Simulation summary

r²SCAN predicts that MnCo2Ga4 (P4/mmm) has a formation energy of -0.2 eV per atom.
r²SCAN+rVV10 predicts that rhombohedral AlSbO3 (R-3) has a formation energy of -2.4 eV per atom.
r²SCAN+rVV10 gives HfAsTe (Immm) a formation energy of -0.9 eV per atom.
r²SCAN+rVV10 predicts that monoclinic Na2Pb3I8 (C2/m) has a formation energy of -0.9 eV per atom.
GGA-PBEsol gives 312 MAX phase Ti3GeC2 a formation energy of -0.9 eV per atom.
r²SCAN predicts that trigonal Ti2Ta3Mo4 (P-3m1) has a formation energy of -0.1 eV per atom.
HSE06+D3 gives monoclinic CdIn2Te2Se2 (C2) a formation energy of -0.5 eV per atom.
HSE predicts that triclinic Sr7W16SbO48 (P1) has a formation energy of -2.3 eV per atom.